Computed values

Compound & Symmetry & Functional & Formation energy [eV/atom] \\
\hline
ordered ZnPbAs1.5P0.5 & #5 & r2SCAN & -0.12 \\